DFT results

α-quartz SiO2 (P3221), C on Si's site next to Ge on Si's site, charge 0, C1 symmetry, local vibrational mode: the highest of 5, in a phonon gap; r2SCAN (remark: its lab check passed, but had no case like this); harmonic vibrational frequency: 1029 cm⁻¹
diamond cubic silicon (#227), H_i–C_Si, charge -1, C3v symmetry, local vibrational mode: the 3rd highest of 4, 2-fold degenerate; r2SCAN; harmonic vibrational frequency: 657 cm⁻¹; ω_harm (64-site cell, 1 k-point): 669 cm⁻¹; harmonic vibrational frequency of the deuterated defect (H → D): 622 cm⁻¹; ω_harm (¹²C → ¹³C at the defect's C): 638 cm⁻¹